DFT results

Q: What does r²SCAN+rVV10 with HSE06 band edges give for P4/nmm SrTiN2(001) on R-3 CaSnF6(11-20)?
A: The valence band discontinuity ΔE<sub>v</sub> (positive if higher in the film) is 6.29 eV and the conduction band discontinuity ΔE<sub>c</sub> (positive if higher in the film) is 0.232 eV.

Q: What does r²SCAN+rVV10 with HSE06 band edges give for Pnma Sn2S3(001) on R-3m Bi2Te3(0001)?
A: The valence band discontinuity ΔE<sub>v</sub> (positive if higher in the film) is -0.0438 eV and the conduction band discontinuity ΔE<sub>c</sub> (positive if higher in the film) is 0.918 eV.

Q: What does r²SCAN+rVV10 with HSE06 band edges give for a film of tetragonal CuAlS<sub>2</sub>(101) on hexagonal MoTe<sub>2</sub>(0001)?
A: The valence band discontinuity ΔE<sub>v</sub> (positive if higher in the film) is -0.950 eV and the conduction band discontinuity ΔE<sub>c</sub> (positive if higher in the film) is 0.977 eV.

Q: What does r²SCAN+rVV10 with HSE06 band edges give for SrMg2Sb2(0001) with a BaNiO3(10-10) overlayer?
A: The valence band discontinuity ΔE<sub>v</sub> (positive if higher in the film) is -2.63 eV and the conduction band discontinuity ΔE<sub>c</sub> (positive if higher in the film) is -0.724 eV.

Task: estimate the r²SCAN+rVV10 with HSE06 band edges result for a film of tetragonal LaOBr(001) on cubic Ge(100).
Answer: valence band discontinuity ΔE<sub>v</sub> (positive if higher in the film) -2.39 eV and conduction band discontinuity ΔE<sub>c</sub> (positive if higher in the film) 1.97 eV

Task: estimate the r²SCAN+rVV10 with HSE06 band edges result for P21/m ZrS3(001) on F-43m ScNiSb(110).
Answer: valence band discontinuity ΔE<sub>v</sub> (positive if higher in the film) -1.36 eV and conduction band discontinuity ΔE<sub>c</sub> (positive if higher in the film) 0.246 eV

Q: What does r²SCAN+rVV10 with HSE06 band edges give for a film of cubic Na<sub>2</sub>O(110) on tetragonal CuGaSe<sub>2</sub>(110)?
A: The valence band discontinuity ΔE<sub>v</sub> (positive if higher in the film) is -2.50 eV and the conduction band discontinuity ΔE<sub>c</sub> (positive if higher in the film) is -0.272 eV.

Q: What does r²SCAN+rVV10 with HSE06 band edges give for a film of tetragonal CaMoO<sub>4</sub>(112) on hexagonal CdSe(10-10), lattice match 2?
A: The valence band discontinuity ΔE<sub>v</sub> (positive if higher in the film) is -2.61 eV and the conduction band discontinuity ΔE<sub>c</sub> (positive if higher in the film) is 0.750 eV.

Q: What does r²SCAN+rVV10 with HSE06 band edges give for a film of cubic PtP<sub>2</sub>(110) on orthorhombic CaSnO<sub>3</sub>(001), lattice match 2?
A: The valence band discontinuity ΔE<sub>v</sub> (positive if higher in the film) is 2.52 eV and the conduction band discontinuity ΔE<sub>c</sub> (positive if higher in the film) is 0.0712 eV.

Task: estimate the r²SCAN+rVV10 with HSE06 band edges result for a film of monoclinic SrGeO<sub>3</sub>(10-1) on rhombohedral AlF<sub>3</sub>(01-12).
Answer: valence band discontinuity ΔE<sub>v</sub> (positive if higher in the film) 3.86 eV and conduction band discontinuity ΔE<sub>c</sub> (positive if higher in the film) -1.62 eV

Task: estimate the r²SCAN+rVV10 with HSE06 band edges result for Fm-3m Ar(111) on F-43m BP(110).
Answer: valence band discontinuity ΔE<sub>v</sub> (positive if higher in the film) -4.96 eV and conduction band discontinuity ΔE<sub>c</sub> (positive if higher in the film) 3.51 eV

Q: What does r²SCAN+rVV10 with HSE06 band edges give for P63mc AlN(11-20) on Pna21 MgGeN2(010)?
A: The valence band discontinuity ΔE<sub>v</sub> (positive if higher in the film) is -0.164 eV and the conduction band discontinuity ΔE<sub>c</sub> (positive if higher in the film) is 1.31 eV.

Q: What does r²SCAN+rVV10 with HSE06 band edges give for Fm-3m Mg2Ge(111) on P4mm BaTiO3(210)?
A: The valence band discontinuity ΔE<sub>v</sub> (positive if higher in the film) is 3.26 eV and the conduction band discontinuity ΔE<sub>c</sub> (positive if higher in the film) is 0.394 eV.

Q: What does r²SCAN+rVV10 with HSE06 band edges give for a film of trigonal MgBe<sub>2</sub>N<sub>2</sub>(10-11) on cubic BaSnO<sub>3</sub>(100)?
A: The valence band discontinuity ΔE<sub>v</sub> (positive if higher in the film) is 2.13 eV and the conduction band discontinuity ΔE<sub>c</sub> (positive if higher in the film) is 4.98 eV.

Task: estimate the r²SCAN+rVV10 with HSE06 band edges result for Fm-3m Rb2Se(111) on P63/mmc GaS(0001).
Answer: valence band discontinuity ΔE<sub>v</sub> (positive if higher in the film) 1.76 eV and conduction band discontinuity ΔE<sub>c</sub> (positive if higher in the film) 2.11 eV

Task: estimate the r²SCAN+rVV10 with HSE06 band edges result for a film of cubic C(110) on cubic Ge(110), lattice match 4.
Answer: valence band discontinuity ΔE<sub>v</sub> (positive if higher in the film) -0.572 eV and conduction band discontinuity ΔE<sub>c</sub> (positive if higher in the film) 4.06 eV

Task: estimate the r²SCAN+rVV10 with HSE06 band edges result for a film of orthorhombic K<sub>2</sub>Se<sub>3</sub>(100) on cubic CdSe(110).
Answer: valence band discontinuity ΔE<sub>v</sub> (positive if higher in the film) -0.109 eV and conduction band discontinuity ΔE<sub>c</sub> (positive if higher in the film) -0.0156 eV

Q: What does r²SCAN+rVV10 with HSE06 band edges give for a film of cubic GaP(100) on tetragonal ZrO<sub>2</sub>(001), lattice match 2?
A: The valence band discontinuity ΔE<sub>v</sub> (positive if higher in the film) is 3.96 eV and the conduction band discontinuity ΔE<sub>c</sub> (positive if higher in the film) is 0.481 eV.

Task: estimate the r²SCAN+rVV10 with HSE06 band edges result for a film of orthorhombic As<sub>2</sub>O<sub>5</sub>(101) on SiO<sub>2</sub>(101) [P4<sub>1</sub>2<sub>1</sub>2].
Answer: valence band discontinuity ΔE<sub>v</sub> (positive if higher in the film) 0.847 eV and conduction band discontinuity ΔE<sub>c</sub> (positive if higher in the film) -2.92 eV

Q: What does r²SCAN+rVV10 with HSE06 band edges give for P-31m SrSb2O6(10-12) on Pnna GeAsSe(001), fit 2?
A: The valence band discontinuity ΔE<sub>v</sub> (positive if higher in the film) is -2.17 eV and the conduction band discontinuity ΔE<sub>c</sub> (positive if higher in the film) is 0.411 eV.

Q: What does r²SCAN+rVV10 with HSE06 band edges give for a film of rhombohedral RbPrSe<sub>2</sub>(10-11) on cubic Si(111), lattice match 3 (remark: 4f levels left out)?
A: The valence band discontinuity ΔE<sub>v</sub> (positive if higher in the film) is -1.64 eV and the conduction band discontinuity ΔE<sub>c</sub> (positive if higher in the film) is -0.237 eV.

Task: estimate the r²SCAN+rVV10 with HSE06 band edges result for P4/nmm BaZrN2(001) on Immm Na2PtO2(010).
Answer: valence band discontinuity ΔE<sub>v</sub> (positive if higher in the film) 1.03 eV and conduction band discontinuity ΔE<sub>c</sub> (positive if higher in the film) -0.177 eV

Q: What does r²SCAN+rVV10 with HSE06 band edges give for I41/a SrZnF4(112) on Fd-3m Si(111), fit 2?
A: The valence band discontinuity ΔE<sub>v</sub> (positive if higher in the film) is -5.47 eV and the conduction band discontinuity ΔE<sub>c</sub> (positive if higher in the film) is 1.07 eV.

Q: What does r²SCAN+rVV10 with HSE06 band edges give for a film of cubic ScNiSb(100) on tetragonal Bi<sub>2</sub>OS<sub>2</sub>(001)?
A: The valence band discontinuity ΔE<sub>v</sub> (positive if higher in the film) is 1.28 eV and the conduction band discontinuity ΔE<sub>c</sub> (positive if higher in the film) is 0.704 eV.

Task: estimate the r²SCAN+rVV10 with HSE06 band edges result for a film of cubic La<sub>2</sub>Hf<sub>2</sub>O<sub>7</sub>(110) on tetragonal MgF<sub>2</sub>(100).
Answer: valence band discontinuity ΔE<sub>v</sub> (positive if higher in the film) 4.20 eV and conduction band discontinuity ΔE<sub>c</sub> (positive if higher in the film) 0.470 eV

Task: estimate the r²SCAN+rVV10 with HSE06 band edges result for a film of cubic ZnSe(110) on hexagonal SrTa<sub>4</sub>O<sub>11</sub>(11-20).
Answer: valence band discontinuity ΔE<sub>v</sub> (positive if higher in the film) 2.01 eV and conduction band discontinuity ΔE<sub>c</sub> (positive if higher in the film) -0.558 eV

Task: estimate the r²SCAN+rVV10 with HSE06 band edges result for a film of tetragonal InGaP<sub>2</sub>(100) [zincblende (110)] on tetragonal SnO<sub>2</sub>(110), lattice match 3.
Answer: valence band discontinuity ΔE<sub>v</sub> (positive if higher in the film) 2.60 eV and conduction band discontinuity ΔE<sub>c</sub> (positive if higher in the film) 1.53 eV

Task: estimate the r²SCAN+rVV10 with HSE06 band edges result for I-42m Cu2CdSiTe4(001) on P4mm BaTiO3(100).
Answer: valence band discontinuity ΔE<sub>v</sub> (positive if higher in the film) 2.83 eV and conduction band discontinuity ΔE<sub>c</sub> (positive if higher in the film) 0.682 eV

Q: What does r²SCAN+rVV10 with HSE06 band edges give for Fm-3m BaS(100) on Pca21 HfO2(100)?
A: The valence band discontinuity ΔE<sub>v</sub> (positive if higher in the film) is 1.96 eV and the conduction band discontinuity ΔE<sub>c</sub> (positive if higher in the film) is -1.02 eV.

Task: estimate the r²SCAN+rVV10 with HSE06 band edges result for a film of cubic BaO(100) on cubic InP(100).
Answer: valence band discontinuity ΔE<sub>v</sub> (positive if higher in the film) -1.05 eV and conduction band discontinuity ΔE<sub>c</sub> (positive if higher in the film) 0.795 eV

Task: estimate the r²SCAN+rVV10 with HSE06 band edges result for Pmn21 Cu3PSe4(010) on Fd-3m Si(111).
Answer: valence band discontinuity ΔE<sub>v</sub> (positive if higher in the film) -0.0350 eV and conduction band discontinuity ΔE<sub>c</sub> (positive if higher in the film) -0.0791 eV

Task: estimate the r²SCAN+rVV10 with HSE06 band edges result for a film of tetragonal Ba<sub>2</sub>SnO<sub>4</sub>(001) on cubic GaAs(110), lattice match 2.
Answer: valence band discontinuity ΔE<sub>v</sub> (positive if higher in the film) -2.53 eV and conduction band discontinuity ΔE<sub>c</sub> (positive if higher in the film) 0.588 eV